First-principles data

DFT (PBEsol) run on TaWN2 (P-6m2) finished: atomic volume = 10.4 Å^3/atom
DFT (PBE) run on tetragonal HfZrTiGeO8 (I-4, tetragonal), biaxial ε_∥ = +3%, (001) plane finished: atomic volume = 11.2 Å^3/atom